Calculated properties

Crystal  Symmetry  System  Method  Remark  Result
a-GaZnO (Ga:Zn = 5:1)  -  O atom (bonded to 3 Ga; 2.60 Å from the defect) at an O vacancy (charge +2; the missing O was bonded to 3 Ga and 1 Zn; nearest metals Zn at 2.3 Å, Ga at 2.4 Å, Ga at 2.5 Å, Ga at 2.6 Å and Ga at 3.2 Å)  DFT (r2SCAN)  such values missed their lab check; a learned potential made the glass; includes a lasting rearrangement of the glass  C_Q(¹⁷O) 6.19 MHz; EFG tensor asymmetry 0.63
gaseous Al(acac)3  -  name: tris(acetylacetonato)aluminium  G0W0@ωB97X-D3(BJ)//ωB97X-D3(BJ)  not checked against measurements  negative of the energy of occupied level 20 relative to vacuum, counted from the highest, degenerate levels grouped 18.9 eV; negative of the energy of occupied level 21 relative to vacuum, counted from the highest, degenerate levels grouped 19.1 eV; negative of the energy of occupied level 22 relative to vacuum, counted from the highest, degenerate levels grouped 22.4 eV; negative of the energy of occupied level 23 relative to vacuum, counted from the highest, degenerate levels grouped 23.7 eV; negative of the energy of occupied level 24 relative to vacuum, counted from the highest, degenerate levels grouped 24.4 eV; negative of the energy of occupied level 25 relative to vacuum, counted from the highest, degenerate levels grouped 31.1 eV
nitrided SiO₂ on the 4H-SiC{0001} faces  -  C atom (bonded to 1 H at 1.11 Å and 3 Si at 1.88 to 1.91 Å; bonded to the added H; 0.6 Å into the 4H-SiC from the interface at the Si face (0001) of 4H-SiC) at Al on Si's site with added H (charge 0; 1.5 Å into the 4H-SiC from the interface at the Si face (0001) of 4H-SiC) in a stack  PBEsol ΔSCF on HSE06 geometries  atoms' shifts narrowly missed their lab check; one small model of the interface  XPS binding-energy shift of C 1s from the same atom's defect-free value 0.24 eV; C 1s chemical shift due to initial-state effects, relative to the same atom in the defect-free system -0.05 eV; C 1s ΔBE, final-state part (with defect minus without, same atom) 0.29 eV
ordered Ga0.75Al0.25P  No. 215  Bi replacing Al, ordered phase of the alloy  DFT (r2SCAN)  -  number of unpaired electrons per defect of charge +2 0.0; number of unpaired electrons per defect of charge +1 1; number of unpaired electrons per defect of charge 0 0.0; μ_Bi in the PAW sphere at defect charge state q = +1 -0.01 μ_B